Calculated properties

HSE06 with spin–orbit coupling run on T2-MgAl₂C₂ [P-3m1], p-type carriers finished: S (900 K, doping 1e+18 cm⁻³) = 705 μV K⁻¹, S (900 K, doping 1e+19 cm⁻³) = 506 μV K⁻¹, S (900 K, doping 1e+20 cm⁻³) = 308 μV K⁻¹, S (900 K, doping 1e+21 cm⁻³) = 121 μV K⁻¹
r²SCAN run on Fe₂Ni [Cmcm] finished: vibrational free energy at 50 K = 39 meV atom⁻¹, vibrational free energy at 100 K = 37 meV atom⁻¹, vibrational free energy at 200 K = 23 meV atom⁻¹, vibrational free energy at 298 K = 0.0 meV atom⁻¹, vibrational free energy at 600 K = -114 meV atom⁻¹, vibrational free energy at 1000 K = -324 meV atom⁻¹
r²SCAN run on BeAl2SiN4 [I-42m], at 300 K finished: phonon thermal conductivity = 110 W/(m·K), lattice thermal conductivity κ_pure of isotopically pure material = 110 W/(m·K), lattice thermal conductivity at a grain size of 100 nm = 48 W/(m·K), lattice component of thermal diffusivity = 44 mm²/s, isochoric heat capacity Cv = 2.47 MJ/(m³ K), heat-capacity-weighted anharmonic linewidth-to-frequency ratio in percent = 0.25
r²SCAN run on Ca₂RhSbO₆ [P2₁/c] finished: mean on-site force constant Φ_ii of Ca = 137 N/m, mean on-site force constant Φ_ii of Rh = 431 N/m, mean on-site force constant Φ_ii of Sb = 553 N/m, mean on-site force constant Φ_ii of O = 204 N/m
r2SCAN with spin–orbit coupling run on SrGa₂Te₄ [Cccm], CB electrons (remark: The undoped crystal's own electrons and holes change the coefficient by 10 μV/K or more up to 10¹⁸ per cm³ at 600 K and up to 10¹⁹ at 900 K, and the second set's often at heavier doping and lower temperature too. Those values hang on the gap, and on giving electrons and holes the same relaxation time. r2SCAN usually makes a gap too narrow. HSE06 gives these bands a gap of 0.85 eV) finished: max. power factor/τ (T = 300 K) = 2.0 ×10¹⁰ W/(m K² s), max. power factor/τ (T = 600 K) = 5.4 ×10¹⁰ W/(m K² s), max. power factor/τ (T = 900 K) = 9.5 ×10¹⁰ W/(m K² s)
r²SCAN run on Zn₂SnGeN₄ [Pmn2₁], at a temperature of 300 K finished: third-order force as a percentage of the second-order force for classical thermal displacements = 15, four-phonon percentage of the total scattering rate of heat-carrying phonons = 4, percentage of κ_lat carried by phonon coherences = 0.00
r²SCAN run on CaFe2O4-type SrIn₂O₄, In 3d XPS peak, reference: indium, in space group 139 finished: BE relative to the VBM = 442.36 eV, shift in binding energy = -1.54 eV, initial-state contribution to the binding energy shift = -3.22 eV, final-state contribution to the core-level shift = 1.68 eV
r²SCAN run on chalcopyrite BeSiAs2 [I-42d] finished: highest electromechanical coupling k² in the thickness-shear mode = 0.5 %, maximum e_31,f of a clamped film = 0.18 C/m², largest energy harvesting figure of merit e_31,f²/ε = 0.4 GPa
r²SCAN run on LaBiO₃ [R-3], at a temperature of 300 K finished: median mean free path of heat-carrying phonons = 10 nm, median velocity of the phonons responsible for heat conduction = 1.9 km s⁻¹, median phonon lifetime (heat-carrying modes) = 4.6 ps
r2SCAN+rVV10 and HSE06 run on CuAuF₅ [C2/c] finished: electronic part of the relative permittivity (ε_el) = 2.78, ionic dielectric constant ε_ion = 2.49, refractive index = 1.67, optical anisotropy Δn = 0.226, reflectance in the transparent region below the gap = 0.062, high-frequency polarizability α_∞ = 8.09 Å³ per formula unit
r²SCAN run on CaAu₂ [Imma] finished: per-axis rms displacement of Ca atoms from equilibrium at 0 K = 0.056 angstrom, per-axis rms displacement of Au atoms from equilibrium at 0 K = 0.040 angstrom
r2SCAN+U run on Ba₂NiTe₄O₁₀Cl₂ [P-1], at a temperature of 300 K finished: median v_g of heat-carrying phonons along the direction of lowest κ = 1.3 km s⁻¹, median lifetime of the phonons responsible for heat conduction along the hardest heat-flow direction = 12 ps
r2SCAN with spin–orbit coupling run on Ga₅As₃S₃ [Pmm2] finished: undoped electrical conductivity over relaxation time along the a axis at 900 K = 0.0031 ×10¹⁸ per Ω m s, undoped electrical conductivity over relaxation time along the b axis at 900 K = 0.00076 ×10¹⁸ per Ω m s, c-axis electrical conductivity per relaxation time σ/τ of the undoped material at 900 K = 0.0012 ×10¹⁸ per Ω m s
r²SCAN run on Ga₂Se₂S [Cc] (remark: without LO-TO splitting) finished: maximum zone-center phonon frequency (no LO-TO splitting) = 325 cm⁻¹
r2SCAN+rVV10 run on V₃MoS₈ [Cm], at a temperature of 600 K (remark: metallic, and in good metals electrons carry most of the heat; the lattice part leaves out scattering by electrons, so may be too high) finished: κ_L,a = 0.98 W/(m·K), κ_L,b = 26 W/(m·K), κ_L,c = 21 W/(m·K)
r²SCAN run on SrSnGeO5 [C2/c] finished: mean on-site force constant Φ_ii of Sr = 126 N/m, mean on-site force constant Φ_ii of Sn = 436 N/m, mean on-site force constant Φ_ii of Ge = 566 N/m, mean on-site force constant Φ_ii of O = 238 N/m